First-principles data

[optB86b-vdW] antiparallel-stacked bilayer HfSe2 (AbC CbA), site letters run upward through the stack, cations lowercase and anions uppercase (remark: not checked against measurements; sensitive to the choice of valence shells): relative energy ΔE (reference: AbC AcB stacking) = 68.30 meV per unit cell, interlayer distance between facing atomic planes = 3.623 angstrom
[HSE06 on r²SCAN geometries] InGaZnO4 in a low-density amorphous state at 4.75 g/cm³, Ga atom (bonded to 5 O at 1.85 to 2.15 Å), sample 8, generated by quenching, no defect introduced (remark: such values missed their lab check; a learned potential made the glass): ⁷¹Ga quadrupole coupling constant (C_Q) = -25.2 MHz